clean TiN(100), reaction C2F3O2* → C2F3O* + O* at a full inhibitor layer of CF3COOH (bound by CF3COOH → C2O2F3* + ½ H2; 5.6 per nm²), surface cell area 1.78 nm² by r2SCAN+rVV10 (remark: this method missed its lab check on layers' densities and losses; the products may lie far above their lowest places) => reaction energy (to the adsorbed products) 2.43 eV
Mo(110) with a (2×1) overlayer of 0.5 ML O in threefold hollow sites, reaction MoO2Cl2 → MoO2Cl* + Cl* at a full inhibitor layer of butanethiol (bound by BuSH → C4H9S* + ½ H2; 5.0 per nm²), less one molecule per cell,, surface cell area 1.82 nm² by optB88-vdW//r2SCAN+rVV10 (remark: not checked against measurements; the reference layer relaxed to a lower form) => reaction energy (from the separated reactants to the adsorbed products) -0.11 eV
amorphous HfO<sub>2</sub> film surface with an areal OH density of 6.7/nm², reaction [C2H2N3]* + HfCl4 → Cl* + [C2H2N3]HfCl3* at a full inhibitor layer of 1,2,4-triazole (bound by triazole + OH* → C2H2N3* + H2O; 4.2 per nm²), surface cell area 1.19 nm² by rev-vdW-DF2//r2SCAN+rVV10 (remark: not checked against measurements; one patch of a glass that a learned potential made) => reaction energy (from the separated reactants to the adsorbed products) -1.27 eV
Si(100)-(2×1) surface with one NH<sub>2</sub> and one H per dimer and all NH<sub>2</sub> groups aligned on one side of the row, reaction Si-H* + MoOCl4 → Si-Cl* + MoHOCl3, surface cell area 1.18 nm² by rev-vdW-DF2//r2SCAN+rVV10 (remark: not checked against measurements) => reaction energy (from the separated reactants to the adsorbed products) -0.87 eV, reaction energy (from the separated reactants to the separated products) -0.33 eV, desorption energy of the gaseous product 0.54 eV
amorphous SiO2 with 4.1 OH per nm², reaction C6H15Si* + H2O → C6H16OSi + H* at a full inhibitor layer of butyl(dimethylamino)dimethylsilane (bound by SiMe2(nBu)(NMe2) + H* → SiC6H15* + C2H7N; 2.1 per nm²), 1.45 nm² cell by optB88-vdW//r2SCAN+rVV10 (remark: r2SCAN+rVV10 missed its lab check on layers' densities and losses; one patch of a glass that a learned potential made; the slab has a lower form) => reaction energy (from the separated reactants to the adsorbed products) -0.25 eV, reaction energy (from the separated reactants to the separated products) 1.13 eV, desorption energy of the gaseous product 1.38 eV
clean tungsten (110) surface, reaction [C4H9S]* + MoCp2H2 → H* + [C4H9S]MoH(C5H5)2 (MoCp2H2 = bis(cyclopentadienyl)dihydridomolybdenum) at a full inhibitor layer of butanethiol (bound by BuSH → C4H9S* + ½ H2; 6.1 per nm²), less one molecule per cell,, surface cell area 1.48 nm² by rev-vdW-DF2//r2SCAN+rVV10 (remark: not checked against measurements; other bonds change too; the reference layer relaxed to a lower form) => reaction energy (from the separated reactants to the adsorbed products) 1.62 eV, reaction energy (from the separated reactants to the separated products) 1.64 eV
bare Ir(111), reaction Ru(EtCp)2 → Ru(EtCp)* + EtCp* (Ru(EtCp)2 = bis(ethylcyclopentadienyl)ruthenium) at a full inhibitor layer of aniline (bound by aniline → aniline*; 1.3 per nm²), less one molecule per cell,, 1.59 nm² cell by r2SCAN+rVV10 (remark: not checked against measurements) => reaction energy (from the separated reactants to the adsorbed products) -3.19 eV
amorphous MoO<sub>3</sub> with an OH density of 4.1 nm⁻², as a model of native Mo oxide, reaction C4H9S* + H2O → BuSH + OH* at a full inhibitor layer of butanethiol (bound by BuSH + OH* → C4H9S* + H2O; 4.1 per nm²), surface cell area 1.46 nm² by HSE06-D3(BJ)//r2SCAN+rVV10 (remark: r2SCAN+rVV10 missed its lab check on layers' densities and losses; one patch of a glass that a learned potential made) => reaction energy (from the separated reactants to the separated products) 0.73 eV
β-Si<sub>3</sub>N<sub>4</sub>(0001) with Si-H and NH surface densities of 6.0 and 6.0 nm⁻², reaction Si-H* + MoCl5 → Si-MoCl4* + HCl, surface cell area 1.50 nm² by optB88-vdW//r2SCAN+rVV10 (remark: not checked against measurements) => reaction energy (from the separated reactants to the separated products) 0.24 eV
clean copper (111) surface, reaction Ru(tmm)(CO)3 → Ru(tmm)(CO)2* + CO* (Ru(tmm)(CO)3 = tricarbonyl(trimethylenemethane)ruthenium) at a full inhibitor layer of 1-hexene (bound by BuCHCH2 → C6H11* + ½ H2; 2.7 per nm²), less one molecule per cell,, surface cell area 1.48 nm² by r2SCAN+rVV10 (remark: not checked against measurements; the inhibitors move aside, over an unknown barrier) => reaction energy (from the separated reactants to the adsorbed products) -1.63 eV
clean CoSi<sub>2</sub>(111) terminated by a Si-Co-Si trilayer, reaction Hf(NMe2)4 → Hf(NMe2)3* + NMe2* (Hf(NMe2)4 = tetrakis(dimethylamido)hafnium) at a full inhibitor layer of aniline (bound by aniline → C6H6N* + H*; 3.6 per nm²), less one molecule per cell,, surface cell area 1.10 nm² by optB88-vdW//r2SCAN+rVV10 (remark: not checked against measurements) => reaction energy (from the separated reactants to the adsorbed products) 1.16 eV
clean rhodium (111) surface, reaction [C6H5N]H* + Ru(EtCp)2 → [C6H5N]Ru(EtCp)* + EtCpH (Ru(EtCp)2 = bis(ethylcyclopentadienyl)ruthenium) at a full inhibitor layer of aniline (bound by aniline → C6H6N* + ½ H2; 3.0 per nm²), less one molecule per cell,, surface cell area 0.99 nm² by rev-vdW-DF2//r2SCAN+rVV10 (remark: not checked against measurements; its electronic state is in doubt; r2SCAN+rVV10's magnetism here may be an artefact) => reaction energy (from the separated reactants to the adsorbed products) 1.10 eV
W-terminated WC(0001), bare, reaction MoO2Cl2 → MoO2Cl* + Cl*, surface cell area 0.88 nm² by optB88-vdW//r2SCAN+rVV10 (remark: not checked against measurements) => reaction energy (from the separated reactants to the adsorbed products, with the surface annealed) -5.09 eV
amorphous Al<sub>2</sub>O<sub>3</sub> surface with 7.2 F atoms per nm², reaction F* + HfCl4 → Cl* + HfFCl3 at a full inhibitor layer of (dimethylamino)trimethylsilane (bound by SiMe3(NMe2) → SiMe3(NMe2)*; 0.9 per nm²), surface cell area 1.11 nm² by r2SCAN+rVV10 (remark: not checked against measurements; one patch of a glass that a learned potential made; the slab has a lower form) => reaction energy (from the separated reactants to the adsorbed products) -1.41 eV, reaction energy (from the separated reactants to the separated products) 0.01 eV
distorted cubic TaN(100), bare, reaction Ta(NMe2)5 → Ta(NMe2)4* + NMe2* (Ta(NMe2)5 = pentakis(dimethylamido)tantalum) at a full inhibitor layer of aniline (bound by aniline → C6H6N* + ½ H2; 3.9 per nm²), less one molecule per cell,, surface cell area 1.54 nm² by optB88-vdW//r2SCAN+rVV10 (remark: not checked against measurements; a product has no bond to the surface, and might desorb; its electronic state is in doubt; the ideal slab's distortion is peculiar to this cell) => reaction energy (from the separated reactants to the adsorbed products) -0.33 eV
clean RuO<sub>2</sub>(110), reaction Hf(NMe2)4 → Hf(NMe2)3* + NMe2* (Hf(NMe2)4 = tetrakis(dimethylamido)hafnium), surface cell area 1.18 nm² by RPBE//r2SCAN+rVV10 (remark: not checked against measurements; its electronic state is in doubt; r2SCAN+rVV10's magnetism here may be an artefact) => reaction energy (from the separated reactants to the adsorbed products, with the surface annealed) -1.72 eV
Ru(0001) with a (2×2) overlayer of 0.25 ML O in hcp hollow sites, reaction Hf(MeCp)2Me(OMe) → Hf(MeCp)2(OMe)* + Me* (Hf(MeCp)2Me(OMe) = methoxo(methyl)bis(methylcyclopentadienyl)hafnium), surface cell area 1.01 nm² by rev-vdW-DF2//r2SCAN+rVV10 (remark: not checked against measurements) => reaction energy (from the separated reactants to the adsorbed products, with the surface annealed) -2.31 eV
H/4H-SiC(0001) (one H on every first-layer Si), reaction Si-H* + Hf(MeCp)2Me(OMe) → Si-OMe* + HfH(MeCp)2Me (Hf(MeCp)2Me(OMe) = methoxo(methyl)bis(methylcyclopentadienyl)hafnium), surface cell area 0.98 nm² by HSE06-D3(BJ)//r2SCAN+rVV10 (remark: not checked against measurements; on the hexagonally stacked one of this polytype's two terraces) => reaction energy (from the separated reactants to the adsorbed products) -0.45 eV, reaction energy (from the separated reactants to the separated products) 0.40 eV, desorption energy of the gaseous product 0.85 eV
clean cobalt (0001) surface, reaction CoCp(CO)2 → Co(C5H5)(CO)* + CO* (CoCp(CO)2 = dicarbonyl(cyclopentadienyl)cobalt) at a full inhibitor layer of aniline (bound by aniline → C6H6N* + ½ H2; 2.0 per nm²), less one molecule per cell,, surface cell area 1.47 nm² by r2SCAN+rVV10 (remark: not checked against measurements) => reaction energy (from the separated reactants to the adsorbed products) -3.32 eV
bare NiAl(110), reaction MoO2Cl2 → MoOCl2* + O* at a full inhibitor layer of butanethiol (bound by BuSH → C4H9S* + ½ H2; 6.5 per nm²), less one molecule per cell,, 0.92 nm² cell by r2SCAN+rVV10 (remark: not checked against measurements; the inhibitors move aside, over an unknown barrier; the reference layer relaxed to a lower form) => reaction energy (from the separated reactants to the adsorbed products) -2.74 eV